## WCp2H2 adsorbed on α-cristobalite SiO2(101) with 4.9 single silanols per nm², adsorbed without dissociation, 0.61/nm²
r²SCAN+rVV10 results
shortest nonbonded distance from adsorbate W to surface H: 2.70 Å
largest change in W-C bond length on adsorption: 0.022 Å
largest change in W-H bond length on adsorption: 0.014 Å

## InGaZnO4 (space group P2/m), Zn on Ga's site, with its cations ordered, net spin 1 μB at charge 0 and 0 μB at charge -1
DD-r²SCAN results
remark: such values missed their lab check
relaxation energy (charge 0, from the geometry of charge -1): 0.90 eV
Huang Rhys factor (charge 0, from the geometry of charge -1): 27
effective phonon energy (charge 0, along the 0/-1 configuration coordinate): 27 meV
relaxation energy (charge -1, from the geometry of charge 0): 1.22 eV
Huang Rhys factor (charge -1, from the geometry of charge 0): 34
effective phonon energy (charge -1, along the 0/-1 configuration coordinate): 32 meV

## unsupported (101) nanosheet comprising 8 cationic layers of orthorhombic Pca21-HfO2, P along c, adsorption of 1 NH2⁻ on the P+ surface and 1 H⁺ on the P− surface per 36 Å²
r²SCAN+rVV10 results
remark: not checked against measurements
effective coordination number in cation layer 7 (counted from the polarization's positive face): 6.5
effective coordination number in cation layer 8 (counted from the polarization's positive face): 5.1

## zincite (ZnO), scandium incorporated on the zinc sublattice, charge +1, atom: O with 1 Sc at 2.00 Å and 3 Zn at 2.02 Å, 2.0 Å from the defect
PBEsol ΔSCF on r²SCAN geometries results
remark: such values missed their lab check
core-level O 1s binding-energy shift (relative to the perfect crystal): 0.63 eV

## amorphous Si3N4 surface with 4.3 NH2 nm⁻² and 4.3 NH nm⁻², reaction RuO4 → RuO4* (in which the surface's Si-N bond parts) at a full inhibitor layer of acetic acid (bound by AcOH + NH2* → C2H3O2* + NH3; 4.3 per nm²), less one molecule per cell,, slab cell with a surface area of 1.16 nm²
HSE06-D3(BJ)//r²SCAN+rVV10 results
remark: not checked against measurements; from a constrained structure, not a true saddle; its edge-sharing tetrahedra may be unusually reactive; one patch of a glass that a learned potential made; other bonds change too; the slab has a lower form; the true top may be higher
transition-state energy (relative to the separated reactants): 0.49 eV
activation barrier (from the adsorbed state): 1.12 eV
shift of the transition-state energy by the inhibitor (inhibited less uninhibited surface, each at its best site): -0.06 eV

## the reaction cyclo[C(C(C)(CH3))CHCHC(CH2)CHCH]* + O* → cyclo[C(C(C)(CH3))CHCHC(CH)CHCH]* + OH* on Ru(10-11)
r²SCAN+rVV10//rev-vdW-DF2 results
remark: not checked against measurements
reaction energy (each species adsorbed separately): 0.43 eV

## amorphous In2O3, O atom (bonded to 3 In; 2.52 Å from the defect) at interstitial H (charge -1; as a hydroxyl; nearest metals In at 2.2 Å, In at 2.4 Å, In at 2.5 Å, In at 3.0 Å and In at 3.4 Å)
HSE06 on r²SCAN geometries results
remark: such values missed their lab check; a learned potential made the glass; it may ionize in a larger cell; metals trap two of the electrons, and in HSE06 such forms are almost never as stable as charge +1
quadrupole coupling C_Q of ¹⁷O: 4.47 MHz

## initially clean asymmetric-dimer Si(100)-p(2×2) with HF added to a coverage of 0.8 × 10¹⁴ cm⁻², recoil ejection of H from the surface, H atom 0.07 Å below the topmost atom, with 1 H-Si bond to the surface, 3.666 eV recoil along the outward surface normal, 1.18 nm² cell, 0 K, single trajectory
r²SCAN molecular dynamics results
rise of the H (at 2.15 fs): 0.53 Å
rise of the H (at 4.98 fs): 1.05 Å
rise of the H (at 9.26 fs): 1.56 Å
rise of the H (at 15.41 fs): 2.06 Å

## bare alpha-Al2O3 (0001), surface Al atom (bonded to 3 O, and to N of the adsorbate; 0.1 Å above the adsorbate-free surface's top heavy atom) beside intact adsorbed NF3, surface coverage 0.73 nm⁻²
HSE06 ΔSCF on r²SCAN+rVV10 geometries results
remark: its lab check passed, but had no case like this; at best metastable, as a reacted form is lower
core-level Al 2p3/2 binding-energy shift (relative to the substrate's own line): 0.24 eV

## monoclinic (P21/c) HfO2 with Al on 12.5% of the cation sites and compensating vacancies on 3.12% of the O sites, clamped to the polar phase's (001) plane at -2% biaxial strain, in its own lowest orientation, one quasi-random Hf28Al4O62 cell
GGA-PBEsol results
remark: not checked against measurements
shortest edge of the pseudocubic cell: 4.877 Å
middle edge of the pseudocubic cell: 5.139 Å
longest edge of the pseudocubic cell: 5.260 Å

## CF2 adsorbed on bare θ-TaN(0001), ending in Ta, coverage 1.12 per nm², reacted: split into CF (on Ta) and F (on Ta), 1 C-F bond opened
vdW-DF2 results
remark: the same calculation in r2SCAN+rVV10 missed its lab check; the surface is metastable, as it has a lower form; other products may be lower
reactive adsorption energy from the gas (negative if exothermic): -5.81 eV

## C6* chain cleavage to CCCCC* and C* on Mo(110), chain-C6: a chain of bare carbon atoms
RPBE//rev-vdW-DF2 results
remark: not checked against measurements
reaction energy (each species adsorbed separately): 0.03 eV

## perovskite-phase SrHfO3 with 2 gallium substituted for hafnium and 1 oxygen vacancy for every 8 formula units, lowest arrangement found, stress-free, space group Amm2, pseudocubic axes a ≤ b ≤ c
DFT-LDA results
remark: not checked against measurements; its symmetry isn't settled; includes local shifts around the defects
mean polar displacement of Hf along a: 0.009 Å
mean polar displacement of Hf along b: 0.009 Å
mean polar displacement of Hf along c: 0.000 Å
ionic polarization from formal charges: 1.1 μC/cm²